First-principles data

Within DD-PBE0, low-density amorphous InGaZnO₄ (mass density 4.75 g/cm³) containing an H_i defect (mean of the values at the individual sites) (remark: a learned potential made the glass; not checked against measurements; some of its traps are shallow in r2SCAN, and may ionise in a larger cell) is found to have a transition level (-/+) below E_c of 0.26 eV and a depth of the ε(+1/-1) transition level below the CBM, after any downhill hop at each charge of 0.27 eV.